Calculations on an O atom (bonded to 1 Ga and 3 Zn; 3.66 Å from the defect) at interstitial H (charge +1; as a hydroxyl; nearest metals Zn at 2.2 Å, Ga at 2.5 Å, Zn at 2.5 Å, Zn at 2.9 Å and Ga at 3.0 Å) in Ga-Zn-O in the amorphous phase (Ga:Zn at. ratio 1:2) with DFT-r2SCAN (remark: not checked against measurements; a learned potential made the glass; without the cell's charged background, about 0.2 eV higher per unit of positive charge; with the core hole its sign may differ) yield an initial-state O 1s core-level binding energy shift relative to the O average in the defect-free film of 0.72 eV and an initial-state O 1s core-level binding energy shift relative to the same atom in the defect-free structure of 0.68 eV.

With DFT-r2SCAN, we obtain for an O atom (bonded to 4 Zn; 2.84 Å from the defect) at an O vacancy holding one H (charge -1; as H on metal; the missing O was bonded to 4 Zn; nearest metals Zn at 1.7 Å, Zn at 1.8 Å, Zn at 1.9 Å, Zn at 2.1 Å and Zn at 3.2 Å) in In-Zn-O in the amorphous phase (In:Zn at. ratio 1:5) (remark: not checked against measurements; a learned potential made the glass; it may ionize in a larger cell; metals trap two of the electrons, and in HSE06 such forms are almost never as stable as charge +1; without the cell's charged background, about 0.2 eV higher per unit of positive charge; with the core hole its sign may differ) an initial-state O 1s core-level binding energy shift relative to the O average in the defect-free film of -0.49 eV and an initial-state O 1s core-level binding energy shift relative to the same atom in the defect-free structure of -0.05 eV.

Calculations on an O atom (bonded to 2 Ga and 1 Zn; 3.50 Å from the defect) at interstitial H (charge +1; as a hydroxyl; nearest metals Ga at 2.4 Å, Ga at 2.6 Å, In at 2.6 Å, Zn at 2.8 Å and In at 3.3 Å) in amorphous oxide with a metal composition of In:Ga:Zn = 1:4:1 with DFT-r2SCAN (remark: not checked against measurements; a learned potential made the glass; includes a lasting rearrangement of the glass; without the cell's charged background, about 0.2 eV higher per unit of positive charge; with the core hole its sign may differ) yield an initial-state O 1s core-level binding energy shift relative to the O average in the defect-free film of 0.00 eV and an initial-state O 1s core-level binding energy shift relative to the same atom in the defect-free structure of 0.30 eV.

With DFT-r2SCAN, we obtain for an O atom (bonded to 1 In, 1 Ga and 1 Zn; 3.13 Å from the defect) at an O vacancy (charge 0; the missing O was bonded to 1 Ga and 3 Zn; nearest metals Ga at 1.4 Å, Zn at 1.7 Å, Zn at 1.7 Å, Zn at 2.3 Å and Zn at 3.3 Å) in amorphous oxide with a metal composition of In:Ga:Zn = 1:1:2 (remark: not checked against measurements; a learned potential made the glass; with the core hole its sign may differ) an initial-state O 1s core-level binding energy shift relative to the O average in the defect-free film of -0.15 eV and an initial-state O 1s core-level binding energy shift relative to the same atom in the defect-free structure of -0.06 eV.

With DFT-r2SCAN, we obtain for an O atom (bonded to 2 Ga and 1 Zn; 2.89 Å from the defect) at interstitial H (charge +1; as a hydroxyl; nearest metals Ga at 2.5 Å, Zn at 2.6 Å, Ga at 3.2 Å, Zn at 3.3 Å and Ga at 3.3 Å) in Ga-Zn-O in the amorphous phase (Ga:Zn at. ratio 2:1) (remark: not checked against measurements; a learned potential made the glass; includes a lasting rearrangement of the glass; without the cell's charged background, about 0.2 eV higher per unit of positive charge; with the core hole its sign may differ) an initial-state O 1s core-level binding energy shift relative to the O average in the defect-free film of -0.17 eV and an initial-state O 1s core-level binding energy shift relative to the same atom in the defect-free structure of -0.01 eV.

With DFT-r2SCAN, we obtain for an O atom (bonded to 1 Ga and 3 Zn; 3.53 Å from the defect) at an O vacancy with one H 2.4 Å away (charge -1; as H on metal; the missing O was bonded to 3 Ga; the metals nearest to the vacant site are Ga at 1.4 Å, Zn at 2.0 Å, Ga at 2.3 Å, Zn at 3.0 Å and Ga at 3.2 Å) in amorphous oxide with a metal composition of In:Ga:Zn = 1:2:1 (remark: not checked against measurements; a learned potential made the glass; metals trap two of the electrons, and in HSE06 such forms are almost never as stable as charge +1; without the cell's charged background, about 0.2 eV higher per unit of positive charge; with the core hole its sign may differ) an initial-state O 1s core-level binding energy shift relative to the O average in the defect-free film of -0.42 eV and an initial-state O 1s core-level binding energy shift relative to the same atom in the defect-free structure of -0.05 eV.

Calculations on an O atom (bonded to 2 Ga and 2 Zn; 2.93 Å from the defect) at interstitial H (charge -1; as H on metal; nearest metals Zn at 1.8 Å, In at 1.8 Å, In at 2.7 Å, Zn at 3.3 Å and Zn at 3.3 Å) in amorphous In-Ga-Zn oxide (In:Ga:Zn = 3:2:1) with DFT-r2SCAN (remark: not checked against measurements; a learned potential made the glass; usually not the lowest form at this charge; without the cell's charged background, about 0.2 eV higher per unit of positive charge; with the core hole its sign may differ) yield an initial-state O 1s core-level binding energy shift relative to the O average in the defect-free film of 0.13 eV and an initial-state O 1s core-level binding energy shift relative to the same atom in the defect-free structure of 0.21 eV.

Calculations on an O atom (bonded to 3 In; 3.01 Å from the defect) at an O vacancy (charge +2; the missing O was bonded to 3 In; nearest metals In at 2.0 Å, In at 2.3 Å, Zn at 3.3 Å, In at 3.3 Å and In at 3.6 Å) in In-Zn-O in the amorphous phase (In:Zn at. ratio 2:1) with DFT-r2SCAN (remark: not checked against measurements; a learned potential made the glass; the structure isn't a minimum in HSE06; includes a lasting rearrangement of the glass; without the cell's charged background, about 0.2 eV higher per unit of positive charge; with the core hole its sign may differ) yield an initial-state O 1s core-level binding energy shift relative to the O average in the defect-free film of 0.41 eV and an initial-state O 1s core-level binding energy shift relative to the same atom in the defect-free structure of 0.31 eV.

Calculations on an O atom (bonded to 3 Ga; 3.81 Å from the defect) at an O vacancy (charge +2; the missing O was bonded to 2 In and 2 Ga; nearest metals Ga at 1.7 Å, Ga at 2.2 Å, In at 2.5 Å, In at 2.9 Å and Ga at 3.1 Å) in In-Ga-O in the amorphous phase (In:Ga at. ratio 1:5) with DFT-r2SCAN (remark: not checked against measurements; a learned potential made the glass; includes a lasting rearrangement of the glass; without the cell's charged background, about 0.2 eV higher per unit of positive charge; with the core hole its sign may differ) yield an initial-state O 1s core-level binding energy shift relative to the O average in the defect-free film of 0.26 eV and an initial-state O 1s core-level binding energy shift relative to the same atom in the defect-free structure of 0.45 eV.

With DFT-r2SCAN, we obtain for an O atom (bonded to 4 Zn; 3.99 Å from the defect) at interstitial H (charge +1; as a hydroxyl; nearest metals Zn at 2.4 Å, Zn at 2.4 Å, Zn at 2.6 Å, Ga at 2.8 Å and Zn at 2.8 Å) in amorphous oxide with a metal composition of In:Ga:Zn = 1:3:6 (remark: not checked against measurements; a learned potential made the glass; includes a lasting rearrangement of the glass; without the cell's charged background, about 0.2 eV higher per unit of positive charge; with the core hole its sign may differ) an initial-state O 1s core-level binding energy shift relative to the O average in the defect-free film of 0.10 eV and an initial-state O 1s core-level binding energy shift relative to the same atom in the defect-free structure of -0.07 eV.

With DFT-r2SCAN, we obtain for an O atom (bonded to 4 In; 2.42 Å from the defect) at an O vacancy (charge +2; the missing O was bonded to 4 In; nearest metals In at 2.2 Å, In at 2.4 Å, In at 2.7 Å, In at 2.7 Å and In at 3.3 Å) in In-Ga-O in the amorphous phase (In:Ga at. ratio 3:1) (remark: not checked against measurements; a learned potential made the glass; includes a lasting rearrangement of the glass; without the cell's charged background, about 0.2 eV higher per unit of positive charge; with the core hole its sign may differ) an initial-state O 1s core-level binding energy shift relative to the O average in the defect-free film of 0.32 eV and an initial-state O 1s core-level binding energy shift relative to the same atom in the defect-free structure of 0.52 eV.

With DFT-r2SCAN, we obtain for an O atom (bonded to 4 In; 2.38 Å from the defect) at an O vacancy (charge +2; the missing O was bonded to 4 In; nearest metals In at 2.2 Å, In at 2.3 Å, In at 2.3 Å, In at 2.5 Å and In at 3.6 Å) in In-Ga-O in the amorphous phase (In:Ga at. ratio 2:1) (remark: not checked against measurements; a learned potential made the glass; without the cell's charged background, about 0.2 eV higher per unit of positive charge; with the core hole its sign may differ) an initial-state O 1s core-level binding energy shift relative to the O average in the defect-free film of 0.58 eV and an initial-state O 1s core-level binding energy shift relative to the same atom in the defect-free structure of 0.46 eV.

With DFT-r2SCAN, we obtain for an O atom (bonded to 2 Ga and 1 Zn; 2.40 Å from the defect) at an O vacancy (charge +2; the missing O was bonded to 3 Ga; nearest metals Ga at 2.0 Å, Ga at 2.1 Å, Ga at 2.7 Å, Ga at 2.7 Å and Zn at 3.2 Å) in Ga-Zn-O in the amorphous phase (Ga:Zn at. ratio 5:1) (remark: not checked against measurements; a learned potential made the glass; without the cell's charged background, about 0.2 eV higher per unit of positive charge; with the core hole its sign may differ) an initial-state O 1s core-level binding energy shift relative to the O average in the defect-free film of -0.11 eV and an initial-state O 1s core-level binding energy shift relative to the same atom in the defect-free structure of 0.49 eV.

Calculations on an O atom (bonded to 1 In and 2 Ga; 2.60 Å from the defect) at an O vacancy holding one H (charge -1; as H on metal; the missing O was bonded to 3 Ga; nearest metals Ga at 2.0 Å, Ga at 2.0 Å, Ga at 2.6 Å, In at 3.2 Å and Ga at 3.3 Å) in In-Ga-O in the amorphous phase (In:Ga at. ratio 1:2) with DFT-r2SCAN (remark: not checked against measurements; a learned potential made the glass; metals trap two of the electrons, and in HSE06 such forms are almost never as stable as charge +1; without the cell's charged background, about 0.2 eV higher per unit of positive charge; with the core hole its sign may differ) yield an initial-state O 1s core-level binding energy shift relative to the O average in the defect-free film of -0.54 eV and an initial-state O 1s core-level binding energy shift relative to the same atom in the defect-free structure of -0.15 eV.

Calculations on an O atom (bonded to 2 In and 2 Zn; 3.84 Å from the defect) at interstitial H (charge +1; as a hydroxyl; nearest metals In at 2.6 Å, Zn at 2.6 Å, In at 2.6 Å, In at 2.7 Å and In at 3.2 Å) in In-Zn-O in the amorphous phase (In:Zn at. ratio 1:1) with DFT-r2SCAN (remark: not checked against measurements; a learned potential made the glass; without the cell's charged background, about 0.2 eV higher per unit of positive charge; with the core hole its sign may differ) yield an initial-state O 1s core-level binding energy shift relative to the O average in the defect-free film of 0.15 eV and an initial-state O 1s core-level binding energy shift relative to the same atom in the defect-free structure of 0.08 eV.

Calculations on an O atom (bonded to 2 In and 2 Zn; 3.16 Å from the defect) at an O vacancy holding one H (charge +1; as H on metal; the missing O was bonded to 3 In and 1 Zn; nearest metals In at 2.0 Å, Zn at 2.3 Å, In at 2.4 Å, In at 2.5 Å and Zn at 2.8 Å) in amorphous oxide with a metal composition of In:Ga:Zn = 2:1:3 with DFT-r2SCAN (remark: not checked against measurements; a learned potential made the glass; without the cell's charged background, about 0.2 eV higher per unit of positive charge; with the core hole its sign may differ) yield an initial-state O 1s core-level binding energy shift relative to the O average in the defect-free film of 0.24 eV and an initial-state O 1s core-level binding energy shift relative to the same atom in the defect-free structure of -0.05 eV.